Simulation summary

Cu (Fm-3m), ordered alloy with Ta substituting for 1 of 16 Cu atoms, Cu15Ta, neutral, Im-3m symmetry by PBEsol → mean lattice constant a (of the host's cell) 3.612 Å